With rMGGAC, we obtain for CaBiO$_2$I (I4mm) (with the lattice vectors of PbBiO$_2$I) an E$_{onset}$ (α = 10 μm⁻¹) of 3.538 eV, a reflectivity at 589 nm of 14.72 %, a 589 nm refractive index of 2.245, an absorption index k at 589 nm of 0.000, a 193 nm refractive index of 2.452 and an absorption index k at 193 nm of 1.352.
With r²SCAN+D3(BJ)-ATM, we obtain for Y$_2$AlN$_3$ (Immm) (under biaxial strain of +2.4% in the (010) plane) (remark: without LO-TO splitting) an ω$_{max}$(Γ) of 563 cm⁻¹.
With rev-vdW-DF2, we obtain for In$_4$As$_3$Sb (R3m) a V/N of 31 A^3/atom.
Calculations on YSc$_2$Ni$_3$ (P4/mmm) with PET-OMat-S (machine-learned potential) (remark: without LO-TO splitting) yield an ω$_{max}$(Γ) of 247 cm⁻¹.